B20 GeRh, neutral germanium on the rhodium site (Ge$_\text{Rh}$), periodic cell with 32 atoms
functional: DFT-PBEsol
near-Fermi-level density of states (DOS, window half-width ≈ 0.4 eV): 0.398 states/eV per atom